Q: What does DFT-r2SCAN give for a two-dimensional structure of boron nitride (Fmm2, no. 42) (4-layer-thick film)?
A: The ionization energy is 5.91 eV.